First-principles data

1. ferroelectric LiNbO3 in R3c, Pd substituting for Li, 1 in 14: PBEsol net spin moment of the cell 1 μB, largest spin moment on one atom 0.696 μB